Simulation summary

Crystal  Case  Theory  Remark  Reaction enthalpy at 298 K [eV]
reaction Rh(hfac)(CO)2(g) + 1/2 N2H4(g) → Rh(s) + 2 CF3CHO(g) + HCN(g) + 2 CO(g)  hfac: hexafluoroacetylacetonate  ωB97M(2) with measured sublimation enthalpies  the same calculation in ωB97M-V missed its lab check  2.13
W(CH3)6(g) + NH3(g) → W(s) + HCN(g) + 5 CH4(g)  -  CCSD(T) with measured sublimation enthalpies  -  -4.76